First-principles data

hydroxylated bixbyite In2O3(111) surface with 3.4 bridging OH groups per nm², surface In atom (bonded to 5 O; 1.5 Å below the adsorbate-free surface's top heavy atom) beside the adsorbed product of the step O-H* + InMe3 → O-InMe2* + CH4, coverage = 0.56/nm2 by HSE06 ΔSCF on r2SCAN+rVV10 geometries (remark: its lab check passed, but had no case like this; the product may have lower forms) -> In 3d5/2 binding energy shift relative to the substrate peak 0.54 eV
clean surface of InGaZnO4 in the amorphous phase, In atom (bonded to O of the surface) of adsorbed InCp (with a ligand detached from its metal), coverage = 0.86/nm2 by r2SCAN ΔSCF on r2SCAN+rVV10 geometries (remark: its lab check passed, but had no case like this; one small patch, and a learned potential made the glass; partly dissociated, with a bond stretched by over 18%) -> In 3d5/2 binding energy shift relative to the substrate peak 0.63 eV, In 3d5/2 CLS in the initial-state approximation, relative to the substrate peak 0.44 eV, final-state relaxation term in BE(In 3d5/2) − BE(substrate In 3d5/2) 0.19 eV
Si0.5Ge0.5(100)-(2×1) with the dangling bond of every dimer atom saturated by one H, In atom (in C2H6In; bonded to 2 C, and to Si of the surface) of the adsorbed product of the step Si-H* + InMe3 → Si-InMe2* + CH4, coverage = 0.82/nm2 by HSE06 ΔSCF on r2SCAN+rVV10 geometries (remark: not checked against measurements; one random arrangement of the alloy; the product may have lower forms) -> BE(In 3d5/2) − BE(In 3d5/2, In bonded to 3 C in gaseous InMe3) -1.32 eV
hydroxyl-covered hexagonal La2O3(0001) bearing 10.0 OH groups per square nanometer, In atom (in C2H6In; bonded to 2 C, and to 2 O of the surface) of the adsorbed product of the step O-H* + InMe3 → O-InMe2* + CH4, coverage = 0.83/nm2 by r2SCAN ΔSCF on r2SCAN+rVV10 geometries (remark: not checked against measurements; one of several forms of this termination; the surface is metastable, as it has a lower form; the product may have lower forms; a little less sure, as it converged slowly) -> BE(In 3d5/2) − BE(In 3d5/2, In bonded to 3 C in gaseous InMe3) -2.30 eV, final-state part of the In 3d5/2 CLS vs. In bonded to 3 C in gas-phase trimethylindium -1.19 eV
(0001)-oriented wurtzite-phase ZnO, surface-hydroxylated to 5.6 bridging OH groups/nm², In atom (in CH3In; bonded to C, and to 3 O of the surface) of the adsorbed product of the step O-H* + O-InMe2* → (O)2InMe* + CH4 (earlier: InMe3 binds at O-H and loses Me as CH4), coverage = 0.92/nm2 by PBEsol ΔSCF on r2SCAN+rVV10 geometries (remark: not checked against measurements; the slab has an unscreened polarization field; the product may have lower forms) -> BE(In 3d5/2) − BE(In 3d5/2, In bonded to 3 C in gaseous InMe3) -2.86 eV